RbMnBi (space group P4/nmm, no. 129); r2SCAN + spin-orbit coupling; local orbital moment on Mn for spin quantisation along the a axis 0.056 μB
BaAuInAl2 (space group I4mm, no. 107); r2SCAN meta-GGA; Vzz(Au) 3.85 ×10²¹ V/m²; (Vxx − Vyy)/Vzz at the Au site 0.00
I-42m Zr3GeO8(001)/P2_1/m zirconium trisulfide (001); r2SCAN+rVV10 with HSE06 band edges; barrier height for holes going from the film to the substrate -1.74 eV; barrier height for electrons going from the substrate to the film 2.01 eV
LaAuSb2 (space group P4/nmm, no. 129), n-type conduction; r2SCAN + spin-orbit coupling (remark: The undoped crystal's own electrons and holes change the coefficient by 10 μV/K or more up to 10²¹ per cm³ at 300 K, up to 10²¹ at 600 K and up to 10²¹ at 900 K, and the second set's often at heavier doping and lower temperature too. Those values hang on the overlap, and on giving electrons and holes the same relaxation time. r2SCAN can close a real gap. HSE06 gives these bands no gap); Seebeck coefficient at 600 K and a carrier concentration of 1e+18 cm⁻³ -20 μV/K; Seebeck coefficient at 600 K and a carrier concentration of 1e+19 cm⁻³ -20 μV/K; Seebeck coefficient at 600 K and a carrier concentration of 1e+20 cm⁻³ -19 μV/K
Na2AuSn3 (space group P6_3/mmc, no. 194); r2SCAN meta-GGA; Vzz(Au) 35.1 ×10²¹ V/m²; (Vxx − Vyy)/Vzz at the Au site 0.00; magnitude of the Au quadrupole coupling constant 464 MHz; highest Au NQR frequency 232 MHz
Ag2AuPSe4 (space group I-4, no. 82), recoil-free γ-ray resonance absorption by gold-197; r2SCAN+rVV10; gold quadrupole splitting Δ -0.42 mm/s; Vzz(Au) -3.93 ×10²¹ V/m²; (Vxx − Vyy)/Vzz at the Au site 0.00
Zn2MnO3 (space group Cc, no. 9); r2SCAN+U; rms vibrational amplitude of zinc along a single axis at T = 298 K 0.092 angstrom; rms vibrational amplitude of manganese along a single axis at T = 298 K 0.096 angstrom; rms vibrational amplitude of oxygen along a single axis at T = 298 K 0.091 angstrom
Mg3PdAu2Ga3 (space group P-62m, no. 189), recoil-free γ-ray resonance absorption by gold-197; r2SCAN meta-GGA; gold quadrupole splitting Δ 2.69 mm/s; Vzz(Au) 25.4 ×10²¹ V/m²; (Vxx − Vyy)/Vzz at the Au site 0.00
Cs5AuP2 (space group P6_3/mmc, no. 194); r2SCAN+rVV10; Vzz(Au) -63.5 ×10²¹ V/m²; (Vxx − Vyy)/Vzz at the Au site 0.00; magnitude of the Au quadrupole coupling constant 840 MHz; highest Au NQR frequency 420 MHz
Sc2HfPt9 (space group P4/mmm, no. 123); r2SCAN meta-GGA; magnitude of the Hf quadrupole coupling constant 115 MHz; highest Hf NQR frequency 24.7 MHz
Co3Ni4Ir2 (space group C2/m, no. 12); r2SCAN meta-GGA; Vzz(Ir) 2.16 ×10²¹ V/m²; (Vxx − Vyy)/Vzz at the Ir site 0.95; magnitude of the Ir quadrupole coupling constant 42.6 MHz; highest Ir NQR frequency 24.3 MHz
Ba2BiF8 (space group Imm2, no. 44); r2SCAN meta-GGA; enthalpy of formation -3.31 eV per atom
VRh on H-terminated diamond(111); r2SCAN meta-GGA; specific interface energy γi 1.12 J m-2
KFeSeS (space group C2, no. 5); r2SCAN + spin-orbit coupling; magnetocrystalline anisotropy constant 0.11 MJ/m³; MCA energy 0.073 meV per magnetic atom
wurtzite BeO, complex of a substitutional Li impurity at the Be site and a substitutional Li impurity at the Be site (LiBe–LiBe); r2SCAN meta-GGA; complex binding energy for Li_Be^{0} + Li_Be^{0} ⇌ (Li_Be–Li_Be)^{0} (energy released on pairing) 0.29 eV
LiMnP2O7 (space group C2); r2SCAN + spin-orbit coupling; Mn orbital moment for magnetization along [102] -0.004 μB
InAlVF6 (space group P312); r2SCAN+U; rms thermal displacement of In atoms parallel to c at 298 K 0.177 angstrom; In RMS displacement ⊥ c at 298 K 0.174 angstrom; rms thermal displacement of Al atoms parallel to c at 298 K 0.136 angstrom; Al RMS displacement ⊥ c at 298 K 0.103 angstrom; rms thermal displacement of V atoms parallel to c at 298 K 0.140 angstrom; V RMS displacement ⊥ c at 298 K 0.102 angstrom
trigonal Ge2Sb2Te5; r2SCAN + spin-orbit coupling (remark: The undoped crystal's own electrons and holes change the coefficient by 10 μV/K or more up to 10¹⁸ per cm³ at 300 K, up to 10¹⁹ at 600 K and up to 10²⁰ at 900 K, and the second set's often at heavier doping and lower temperature too. Those values hang on the gap, and on giving electrons and holes the same relaxation time. r2SCAN usually makes a gap too narrow. HSE06 gives these bands a gap of 0.25 eV); intrinsic Seebeck coefficient at 300 K 51 μV/K; intrinsic Seebeck coefficient at 600 K 88 μV/K; intrinsic Seebeck coefficient at 900 K 61 μV/K
MgVF4 (space group Cmmm, no. 65); r2SCAN + spin-orbit coupling; magnetocrystalline anisotropy constant 0.031 MJ/m³; MCA energy 0.013 meV per magnetic atom
chantalite (CaAl2SiO4(OH)4), at 300 kelvin; r2SCAN meta-GGA; lattice contribution to the thermal conductivity along c within one grain of size 100 nm 3.5 W/m-K
BaBi6O4(PO4)4 (space group P-1, no. 2), holes in the valence band; r2SCAN + spin-orbit coupling; maximum PF/τ at 900 K 14 ×10¹⁰ W/(m K² s)
BaCO3 (space group R3m, no. 160), at 300 kelvin; r2SCAN meta-GGA; lattice thermal conductivity along the a axis within a single 100 nm grain 2.8 W/m-K; intragranular κ_lat along the b axis (grain size 100 nm) 2.8 W/m-K; lattice contribution to the thermal conductivity along c within one grain of size 100 nm 1.9 W/m-K
BaYCuTe3 (space group Cmcm, no. 63); r2SCAN + spin-orbit coupling (remark: The undoped crystal's own electrons and holes change the coefficient by 10 μV/K or more up to 10¹⁸ per cm³ at 600 K and up to 10¹⁹ at 900 K, and the second set's often at heavier doping and lower temperature too. Those values hang on the gap, and on giving electrons and holes the same relaxation time. r2SCAN usually makes a gap too narrow. HSE06 gives these bands a gap of 0.90 eV); thermoelectric power of the undoped crystal parallel to the b axis at 300 K -41 μV/K
Sc3CuSn3 (space group C2/m, no. 12); r2SCAN meta-GGA; single-crystal elastic constant C25 0.0 GPa; single-crystal elastic constant C35 1.6 GPa